First-principles data

[DFT (LDA)] ordered Zr0.5Ti0.5CoSb [P-4m2, tetragonal] (remark: doubtful): me* = 1.79 m_e
[rSCAN] Cs3YBr6 [Fm-3m], at 3 GPa (remark: doubtful: the result may have an error that comes from the set-up or the analysis): me* = 0.64 m_e
[PBE+D3(BJ)] Al6P2As3Sb [Cm, monoclinic], uniaxial [001] strain of -0.8%: me* = 0.18 m_e
[DFT (LDA)] NaIO2H2 [Cmcm] (remark: doubtful): me* = 0.71 m_e
[DFT (PBE)] ZnPbSe2 [P3m1, trigonal], at 2 gigapascals: me* = 0.35 m_e
[DFT (r2SCAN)] HfCe3O8 [C2/m, monoclinic] (remark: doubtful): me* = 6.11 m_e
[DFT (r2SCAN)] WO3 (tungsten trioxide) [Cmcm, orthorhombic], [001], [100] shear strain component = +4.5%: me* = 0.38 m_e; vs experiment: unstrained WO3 (P21/c): electron mass = 0.9 m_e (298 K, approximate value)
[DFT (r2SCAN)] ordered Sn0.5Ge0.25Si0.25O2 [Cmm2, orthorhombic]: me* = 0.26 m_e
[DFT (PBEsol)] SnSi2O6 [C2, monoclinic], under biaxial strain of -0.8% in the (001) plane: me* = 0.56 m_e
[DFT (PBE)] Ge5HfN8 [I-4, tetragonal]: me* = 0.23 m_e
[DFT (PBEsol)] NbBiLi2O6 [R3, rhombohedral], under biaxial strain of -1% in the (0001) plane: me* = 0.75 m_e
[GFN1-xTB (tight binding)] W2MoS4Se2, sheet, +2% biaxial strain in its plane: me* = 0.45 m_e
[GLLB-SC] Cd4Zn2Se3Te3 [Cm], -3.6% uniaxial strain along [010]: me* = 0.09 m_e
[DFT (PBE)] ordered CdS0.25Se0.25Te0.5 [Pm, monoclinic]: me* = 0.06 m_e
[DFT (LDA)] ordered Sr0.5Ca0.5SnO3 [Pmma, orthorhombic], ordering with Pmma symmetry, 67% of pairs unlike: me* = 0.38 m_e
[DFT (r2SCAN)] ordered SnZr0.5Hf0.5O3 [R3m, rhombohedral]: me* = 0.43 m_e
[DFT (PBE)] B3 aluminum phosphide, under biaxial strain of -0.8% in the (111) plane: me* = 0.33 m_e
[DFT (PBEsol)] Mg4PbSeTe4 [R3m, rhombohedral]: me* = 0.65 m_e
[DFT (PBE)] Hf2LaNaO6 [I-42m, tetragonal], under biaxial strain of +1% in the (110) plane: me* = 1.48 m_e
[TPSS] Mg2SrN2 [P4mm, tetragonal], uniaxial [100] strain of -0.5%: me* = 0.24 m_e
[SCAN] Ca4Nb2O9 [P-3m1]: me* = 0.86 m_e
[DFT (PBE)] MgY2Te4 [P-6m2], -1% biaxial strain in the (0001) plane: me* = 1.03 m_e
[PBE+D3] Ge3N4 (germanium nitride) [Fd-3m, cubic], keeping the Si3N4 lattice: me* = 0.36 m_e
[DFT (PBE)] BaSrZr2O6 [Amm2]: me* = 0.53 m_e